DFT results

gaseous MoCl2(NCMe)⁻, quartet, anion of: (acetonitrile)dichloromolybdenum by r²SCAN-D4//ωB97X-D3(BJ) (remark: a ground state's spin is unsure) -> ΔE_elec (doublet − quartet) 0.08 eV
gaseous Ti(OMe), name: methoxotitanium by r²SCAN-D4//ωB97X-D3(BJ) (remark: the doublet is spin-contaminated, so the true gap may differ much; a ground state's spin is unsure) -> ΔE_elec (doublet − quartet) 0.20 eV
gaseous WH2F2⁻, quartet, anion of: difluorodihydridotungsten by r²SCAN-D4//ωB97X-D3(BJ) (remark: a ground state's spin is unsure) -> ΔE_elec (doublet − quartet) 0.24 eV
gaseous IrFCl3, name: trichlorofluoroiridium by B2GP-PLYP-D3(BJ)//ωB97X-D3(BJ) -> ΔE_elec (doublet − quartet) 0.49 eV